Calculated properties

[DFT-LDA] HfTa2C3 (Immm), -1% biaxial strain in the (001) plane: DOS near E_F (about ±0.2 eV) = 0.274 states/eV per atom, strain energy E_s = 5.434 meV/atom, average of the two in-plane principal stresses (tension taken as positive) = -7.370 GPa
[GGA-PBE] Ge3Se5Sn2 (C2/m): density ρ = 5.726 g/cc, mean nearest-neighbour distance = 2.827 Å, lattice parameter along the a axis = 13.71 Å, b-axis lattice constant = 4.106 Å, lattice parameter c = 10.05 Å, angle between the a and c axes of the conventional cell = 119.4 degrees
[PBEsol+D3(BJ)] CsGeI3 (R3m) (remark: doubtful: this method may have relaxed the cell to another structure than the given one): single-crystal elastic constant C44 = 20.64 GPa, ν_VRH = 0.246, longitudinal sound velocity v_l (polycrystalline) = 2.970 km s⁻¹, transverse sound velocity v_t of the polycrystalline aggregate = 1.725 km s⁻¹, Debye temperature derived from elastic moduli = 169.8 K
[HSE06@PBE] HZO (HfZrO4) (Pc), +0.8% biaxial strain parallel to (001): calculated smallest direct gap = 6.153 eV
[SevenNet-l3i5 (machine-learned potential)] Ba2BiPbS6 (C2/m): lowest optical phonon frequency at Γ (imaginary shown as negative) = -40.95 1/cm
[r2SCAN meta-GGA] Ge5SiN8 (Pm), -2.4% biaxial strain in the (001) plane: calculated smallest direct gap = 3.168 eV
[GGA-PBEsol] BaO6PbZr2 (P4/mmm): calculated smallest direct gap = 3.413 eV
[GGA-PBEsol] Pb3Si4Ge7 (Cm), on the lattice of Sn3Si4Ge7: DOS near E_F (about ±0.4 eV) = 0.113 states/eV per atom